DFT results

According to RPBE, hexagonal molybdenum phosphide (11-20) (9.7 Å thick) has an electron work function of 4.4 eV.
At the DFT-PBE level, a slab cut parallel to the (0001) plane of Ag3 Au1 (thickness ≈ 7 Å) shows an electron work function of 4.6 eV.
At the DFT-PBE level, the (100) surface of Co2GeSi (P21) (8.9 Å film) shows an electron work function of 4.5 eV.
According to PBE+D3(BJ), a sheet of Mo2VS4Se2 (Cm) (2 layers) (remark: doubtful) has an electron work function of 5.4 eV.
At the DFT-PBEsol level, tetragonal Ga3 Os1 (001) (P4<sub>2</sub>/mnm, no. 136) (13.5 Å thick) shows an electron work function of 4.6 eV.
According to rev-vdW-DF2, a 2D form of rhombohedral Pt1 Te1 (R-3m, no. 166) (1-layer slab) has an electron work function of 4.8 eV.
According to DFT-PBE, cubic Cu1 Li1 Pd2 (110) (Fm-3m, no. 225) (8.5 Å thick) has an electron work function of 4.5 eV.
At the DFT-PBE level, a substitutional Re impurity at the Mo site (Re<sub>Mo</sub>) in a sheet of molybdenum disulfide (with 14.3% rhenium) shows an electron work function of 4.0 eV.
According to rSCAN, monoclinic Mo1 Si4 W1 (010) (P2<sub>1</sub>/m, no. 11) (6.8 Å thick) has an electron work function of 4.3 eV.
At the DFT-PBE level, orthorhombic O4 Ru1 Ti1 (010) (Cmmm, no. 65) (10.0 Å thick) shows an electron work function of 5.7 eV.
According to DFT-r2SCAN, rhombohedral Ag1 Cu1 (11-20) (R-3m, no. 166) (9.6 Å thick) has an electron work function of 4.1 eV.
At the DFT-PBEsol level, tetragonal As2 Fe2 K1 (101) (I4/mmm, no. 139) (3.6 Å thick) shows an electron work function of 4.3 eV.
At the vdW-DF-C09 level, the (11-20) surface of TiNbCN (R3m) (4.6 Å film) shows an electron work function of 3.8 eV.
At the DFT-PBE level, a slab cut parallel to the (11-20) plane of zirconium diboride (thickness ≈ 9 Å, Hf substituted for the outermost Zr) shows an electron work function of 4.3 eV.
According to DFT-PBE, the (100) surface of Mg2SnSiN4 (I-4) (7.1 Å film) has an electron work function of 5.4 eV.
At the DFT-PBEsol level, orthorhombic Si4 Ta1 W1 (010) (Cmmm, no. 65) (4.0 Å thick) shows an electron work function of 4.4 eV.